Compound & Space group & Method & Remark & Result \\
\hline
ordered Ta0.5Nb0.5Mo3 & Amm2 & HSE06 hybrid DFT & - & density of states within about 0.2 eV of the Fermi level 0.367 states/eV per atom \\
Zr4GaSi & I422 & r2SCAN meta-GGA & - & density of states within about 0.2 eV of the Fermi level 0.714 states/eV per atom; Drude plasma energy (mean over directions) 3.957 eV; Drude plasma energy (in the basal plane) 3.494 eV; Drude plasma energy (along c) 4.751 eV; resistivity times mean free path, ρλ (mean over directions) 13.24 10⁻¹⁶ Ω m²; resistivity times mean free path, ρλ (in the basal plane) 15.39 10⁻¹⁶ Ω m² \\
ordered CaHf0.5Ti0.5Sb2 & P2/m & HSE06 hybrid DFT & - & density of states within about 0.2 eV of the Fermi level 0.177 states/eV per atom \\
MoZrCrRu & P4mm & DFT (PBEsol) & - & density of states within about 0.2 eV of the Fermi level 0.505 states/eV per atom; mean Fermi velocity 3.257 10⁵ m/s; shear modulus (Hill average) 77.48 GPa; Young's modulus (Hill average) 208.2 GPa; elastic constant C11 388.7 GPa; elastic constant C12 134.3 GPa \\
Hf4SnC2Se & P-6m2 & DFT (PBEsol) & - & density of states within about 0.2 eV of the Fermi level 0.324 states/eV per atom; shear modulus (Hill average) 104.9 GPa; Young's modulus (Hill average) 257.3 GPa; elastic constant C11 275.8 GPa; elastic constant C12 79.43 GPa; elastic constant C13 102.3 GPa \\
CaYRh2 & P4/mmm & DFT (PBEsol) & doubtful & density of states within about 0.2 eV of the Fermi level 0.414 states/eV per atom; mean Fermi velocity 6.122 10⁵ m/s \\
Y4C2SbAs & P-6m2 & BLYP & - & density of states within about 0.2 eV of the Fermi level 0.315 states/eV per atom \\
Au2CuSn & Pm & HLE17 & - & density of states within about 0.2 eV of the Fermi level 0.316 states/eV per atom \\
CdAgCu & I4mm & r2SCAN+D3(BJ)-ATM & - & density of states within about 0.2 eV of the Fermi level 0.258 states/eV per atom; Drude plasma energy (mean over directions) 8.991 eV; Drude plasma energy (in the basal plane) 9.251 eV; Drude plasma energy (along c) 8.448 eV; resistivity times mean free path, ρλ (mean over directions) 8.395 10⁻¹⁶ Ω m²; resistivity times mean free path, ρλ (in the basal plane) 7.980 10⁻¹⁶ Ω m² \\
La4Zn2O & I4/mmm & r2SCAN meta-GGA & - & density of states within about 0.2 eV of the Fermi level 0.438 states/eV per atom \\
Fe2GaC & C2/m & DFT (PBEsol) & not the ground state; doubtful: it relaxed to a cell whose proportions differ from the given one's by over 8% & density of states within about 0.2 eV of the Fermi level 0.707 states/eV per atom; mean Fermi velocity 1.699 10⁵ m/s; spin polarisation near the Fermi level -24.54 %; shear modulus (Hill average) 58.32 GPa; Young's modulus (Hill average) 159.5 GPa; elastic constant C11 274.3 GPa \\
Mg2CuAl & Amm2 & HSE06 hybrid DFT & - & density of states within about 0.2 eV of the Fermi level 0.263 states/eV per atom; mean Fermi velocity 9.987 10⁵ m/s \\